Compound & Symmetry & Functional & Remark & Alloy formation enthalpy from the R-3c parent compounds LaAlO$_3$ and LaScO$_3$ [meV/atom] \\
\hline
La2ScAlO6 & R-3 & optB88-vdW & doubtful: the cell and its end members may not have kept one structure & 7.266 \\